[RPBE at r2SCAN's lattice] BN (F-43m), interstitial B, charge -1, Cs but nearly C2v symmetry: B-N bond distance at the defect site = 1.326 Å
[r2SCAN] wurtzite AlN (P63mc), B on Al's site next to Y on Al's site, charge +1, Cs symmetry: defect bond length d_B-N (shortest) = 1.459 Å, total magnetic moment (spin contribution) = 1 Bohr magnetons